| formula | symmetry | case | functional | remark | formation energy from the elements [eV/atom] | experiment |
|---|---|---|---|---|---|---|
| GaAlCu2Co2Ru2 | P4mm | 1/1 SL | PET-OMat-S (machine-learned potential) | - | -0.01 | - |
| Ta3Ti3Ge2 | R32 | 1 + 1 superlattice | r²SCAN | - | -0.31 | - |
| AuCsS2 | P4/mbm | - | MACE-MPA-0 (machine-learned potential) | - | -0.59 | - |
| Nb4PdIn | Cmmm | - | vdW-DF-cx | doubtful: it includes the strain energy of another functional's geometry | -0.19 | - |
| Co3PtZr2Si4 | P-4m2 | - | SCAN | doubtful: it includes the strain energy of another functional's geometry | -0.89 | - |
| InCuY2C | P4/mmm | - | r²SCAN | doubtful: it includes the strain energy of another functional's geometry | -0.35 | - |
| Hf2C | P-3m1 | - | RPA@r²SCAN | - | -0.68 | - |
| Cr2V2NbTa | P-4m2 | 2/2 SL | revTPSS | doubtful: it includes the strain energy of another functional's geometry | -0.11 | - |
| AuAgCuPt2Ba | Pma2 | 2/2 SL | PET-OMAD-S (machine-learned potential) | - | -0.29 | - |
| Cu2RbCsSSe | Amm2 | 1/1 SL | AM05 | doubtful: it includes the strain energy of another functional's geometry | -0.69 | - |
| Hf3Zr3CN | P312 | 2 + 2 superlattice | r²SCAN | - | -0.79 | - |
| CuInSeS | Pmm2 | 1 + 1 superlattice | HSE | - | -0.61 | - |
| Sn2Au | Fm-3m | - | vdW-DF3-opt2 | - | -0.11 | Sn2Au (Pbca): formation enthalpy = -10.14 kcal/mol (298.15 K) |
| MgPb2SnSe2S2 | P21/m | 2 + 2 superlattice | SCAN+rVV10 | doubtful: it includes the strain energy of another functional's geometry | -0.76 | - |
| Co3Pt | Pmmn | - | MS-B86bl | doubtful: it includes the strain energy of another functional's geometry | -0.12 | - |
| InAlK2Sb2 | Cm | 1/1 SL | HSE | - | -0.42 | - |